dissociation of adsorbed SiClCH3 into adsorbed CH3 and SiCl on the Si-terminated (112) surface of tetragonal MoSi2 by harmonic transition-state theory on RPBE//rev-vdW-DF2 -> log10(k_1/s⁻¹), forward step, T = 200 °C -1.2, log10(k_1/s⁻¹), forward step, T = 300 °C 1.2, log10(k_1/s⁻¹), forward step, T = 400 °C 2.9
amorphous In-Ga-Zn oxide (In:Ga:Zn = 1:3:6), O atom (bonded to 1 In, 1 Ga and 1 Zn; 2.32 Å from the defect) at an O vacancy (charge +2; the missing O was bonded to 2 Ga and 1 Zn; nearest metals Ga at 1.8 Å, Zn at 2.0 Å, Ga at 2.7 Å, Zn at 3.0 Å and Zn at 3.5 Å) by HSE06 on r²SCAN geometries (remark: such values missed their lab check; a learned potential made the glass; includes a lasting rearrangement of the glass) -> nuclear quadrupole coupling constant C_Q of ¹⁷O 5.11 MHz